crystal; space group; system; theory; remark; result
MoSe2; -; two-dimensional crystal, 180°-twisted bilayer with Se in the hollow position; DFT (LDA); -; EA 4.0 eV
LiScSeS; #187; 1:1 superlattice; DFT (PBEsol); -; hole effective mass (harmonic mean over directions) 0.640 mₑ
cubic Laves phase CaIr2; -; -; DFT (PBE); doubtful: it includes the strain energy of another functional's geometry; formation energy -0.4 eV per atom
Pb3CdS4; #166; -; PET-OMat-S (machine-learned potential); -; "elastic stiffness c44 25.98 GPa; ω_max(Γ) of the simulation cell 235.8 cm-1; Voigt-Reuss-Hill Poisson ratio ν_VRH 0.341; longitudinal sound velocity vl (polycrystalline) 3.412 km s⁻¹; transverse elastic wave velocity in the polycrystal 1.678 km s⁻¹; elastic Debye temperature θD 190.8 K"
YPtZn; I4mm; -; DFT (PBEsol); -; formation energy -0.7 eV per atom
ScInGa2O6; #187; 2:2 superlattice; MACE-MPA-0 (machine-learned potential); -; formation energy -2.4 eV per atom
TaS2; -; two-dimensional crystal, bilayer, 180° twist, S on top of Ta; PBE+D3(BJ); -; "density of electronic states g(E) within roughly 0.2 eV on either side of the Fermi level 0.748 states/eV per atom; adhesion energy between the two layers 0.505 J m⁻²"
CoTe2; -; sheet, two layers, turned 180°, Te over Te; DFT (PBEsol); -; electron work function 4.8 eV
NiCuAl2; P4/mmm; -; DFT (PBE); -; density of electronic states g(E) within roughly 0.4 eV on either side of the Fermi level 0.240 states/eV per atom
In3NPAs; #156; -; DFT (PBE); -; density of electronic states g(E) within roughly 0.4 eV on either side of the Fermi level 0.122 states/eV per atom
BiSbSe3; -; two-dimensional crystal, bilayer, 180° twist, Se on top of Sb; PBE+D3(BJ); -; "a 4.062 Å; mean nearest-neighbor separation 2.858 Å; height difference Δz between the highest and lowest atoms 16.59 Å; center-to-center interlayer distance 9.622 Å"
Mn6Hg2CN; P4/mmm; -; DFT (LDA); -; "density of electronic states g(E) within roughly 0.4 eV on either side of the Fermi level 1.045 states/eV per atom; spin polarization ratio near the Fermi energy -18.97 %; maximum local spin moment 2.501 Bohr magnetons"